Simulation summary

Calculations on rock-salt zinc monoxide in Fm-3m with SevenNet-l3i5 (machine-learned potential) yield a shear modulus (VRH average) of 60.03 GPa, a Hill-averaged Young's modulus of 161.3 GPa, an elastic modulus C11 of 227.9 GPa, an elastic modulus C12 of 143.5 GPa, an elastic modulus C44 of 76.05 GPa and a Voigt-Reuss-Hill Poisson ratio ν_VRH of 0.343. In experiments on ZnO (P63mc), the Young's modulus is 125 GPa (polycrystal, 298 K). In experiments on ZnO (wurtzite, P63mc), the Poisson's ratio is 0.35 (single crystal, average computed from measured stiffnesses). In experiments on ZnO (zincite, P63mc), the shear modulus is 46.3 GPa (single crystal, 298 K, constant electric field).

With r²SCAN+SOC, we obtain for TiNb2 in Cmcm (-1% biaxial strain in the (100) plane) a theoretical VBM–CBM gap of 0.00 eV.

Calculations on NbCo₃Te₄ in P-43m with PET-OMat-S (machine-learned potential) yield a V/N of 23.4 Å^3/atom.

With MACE-MPA-0 (machine-learned potential), we obtain for D1a WNi₄ an E_f of -0.11 eV atom⁻¹.

With HSEsol, we obtain for Ti₂Mo₅Co in Pmmm a theoretical VBM–CBM gap of 0.00 eV.

With DFT (PBEsol), we obtain for AuCuSb in P2₁3 a V/N of 19.1 Å^3/atom.

With r2SCAN meta-GGA, we obtain for Cu3AgCd2Si2Se4Te4 in C2 (on the lattice of Cu3AgCd2Si2S4Te4) a mean nearest-neighbour (NN) spacing of 2.412 angstrom and a mean bond length between the Se site and its 4 nearest neighbours of 2.446 angstrom.

Calculations on LaSH in P-6m2 with DFT-LDA yield an elastic modulus C13 of 41.23 GPa, an elastic modulus C33 of 175.2 GPa, an elastic modulus C44 of 50.93 GPa, a Voigt-Reuss-Hill Poisson ratio ν_VRH of 0.244, a longitudinal wave velocity of the polycrystalline aggregate of 5.519 km s⁻¹ and a transverse wave speed cT in a polycrystalline solid of 3.212 km s⁻¹.

Calculations on ordered Hf₁.₅Ti₀.₅Cu₃ in Amm2 with DFT (PBEsol) yield an E_f of -0.11 eV atom⁻¹.

Calculations on AuP₃O₈ in C2/m with DFT (PBEsol) yield a V/N of 13.0 Å^3/atom.

With LDA+U, we obtain for NiPbF₆ in R-3 a theoretical VBM–CBM gap of 2.04 eV.

With AK13, we obtain for Cs₂NaCoC₆N₆ in Fm-3m a relative permittivity εr (electronic contribution, averaged over directions) of 2.230, a static refractive index n(0) averaged over directions of 1.493 and a refractive index difference ne − no of 0.000.

With DFT (PBEsol), we obtain for Mg₂LuBiO₆ in R3 a V/N of 12.0 Å^3/atom.

With r2SCAN meta-GGA, we obtain for KCoNiF₆ in Imma a total magnetic moment per atom of 0.22 Bohr magnetons per atom.

Calculations on PtRh₃Al₄ in Im-3m with LAK yield a density of states within about 0.2 eV of the Fermi energy of 0.486 states/eV per atom.

With SevenNet-l3i5 (machine-learned potential), we obtain for LiIn3P2Te2 in P-4m2 a shear modulus (VRH average) of 18.25 GPa, a Hill-averaged Young's modulus of 45.97 GPa, an elastic modulus C11 of 67.09 GPa, an elastic modulus C12 of 15.59 GPa, an elastic modulus C13 of 20.06 GPa and an elastic modulus C33 of 44.81 GPa.

With sX-LDA, we obtain for ordered GaTe₀.₅S₀.₅ in R3m a theoretical lowest direct band-gap energy E_dir of 1.098 eV and a directionally averaged hole effective mass (harmonic mean) of 0.462 m0.

With HSE06 hybrid DFT, we obtain for ordered MgHf₀.₅Zr₀.₅N₂ in P2/m a minimum distance from Zr to its nearest neighbors of 2.208 angstrom and a maximum first-shell Zr–neighbour separation r_max of 2.211 angstrom.

With r²SCAN+D3(BJ), we obtain for Hf₃S₄Te₂ in P3m1 a unit-cell parameter a of 3.724 angstrom, a c of 18.66 angstrom, a crystallographic density Dx of 6.812 g/cm^3 and a mean nearest-neighbour (NN) spacing of 2.611 angstrom.

Calculations on Ta₂Nb₅ in I4/mmm with LDA (VWN) yield a density of states within about 0.2 eV of the Fermi energy of 1.493 states/eV per atom.

With r²SCAN+D3(BJ), we obtain for AsS₂ in P-3m1 a theoretical VBM–CBM gap of 0.00 eV.

Calculations on Sr₂Y₂O₅ in P4/mmm with LDA (VWN) yield a theoretical lowest direct band-gap energy E_dir of 2.312 eV.

With rigid-ion Morse (force field), we obtain for high-temperature hexagonal barium aluminum oxide (-1.2% uniaxial deformation along [0001]) a strain energy of 1.129 meV/atom and a uniaxial stress σ (positive in tension) of -2.033 GPa.

With DFT-LDA, we obtain for MnFePdNi5 in Amm2 (remark: doubtful: it includes the strain energy of another functional's geometry) an E_f of 0.01 eV atom⁻¹.

Calculations on CClSb in I4mm with MVS (remark: doubtful) yield a directionally averaged hole effective mass (harmonic mean) of 1.618 m0.

Calculations on Ti₃TaAl₂N₂ in P-3m1 (ordering with P-3m1 symmetry, 0% of pairs unlike) with r2SCAN meta-GGA yield a V/N of 13.2 Å^3/atom.

Calculations on Ni₂AuAgIn₂ in Amm2 with MACE-MPA-0 (machine-learned potential) yield a shear modulus (VRH average) of 34.94 GPa, a Hill-averaged Young's modulus of 92.04 GPa, a Voigt-Reuss-Hill Poisson ratio ν_VRH of 0.317, a longitudinal wave velocity of the polycrystalline aggregate of 3.699 km s⁻¹, a transverse wave speed cT in a polycrystalline solid of 1.914 km s⁻¹ and a Debye temperature ΘD from the average sound velocity of 239.4 K.

With DFT (PBEsol), we obtain for ZrTeSe in P1 a V/N of 23.3 Å^3/atom.

With PBE0-1/3, we obtain for C₁₂H₁₀CuN₁₂ in P-1 (ε_biax = -0.75% in the (001) plane) a largest atomic spin magnetic moment of 0.785 μ_B.

With WC, we obtain for Heusler Co₂MnGa in Fm-3m (ε_biax = +1.2% in the (001) plane) a density of states within about 0.2 eV of the Fermi energy of 0.569 states/eV per atom, a mean Fermi velocity ⟨vF⟩ of 1.903 10⁵ m/s, a spin polarization near the Fermi level of 74.87 % and a largest atomic spin magnetic moment of 2.608 μ_B. In the lab, unstrained Co2MnGa (L21, Fm-3m) shows an ordered moment of 3 μB (for Mn).

Calculations on CBrN in I4mm (at a pressure of 4 GPa) with HSE06+D3 yield a V/N of 20.3 Å^3/atom.

Calculations on HgGe₂SnS₄ in Cmmm with HSE06 hybrid DFT yield a theoretical VBM–CBM gap of 0.00 eV.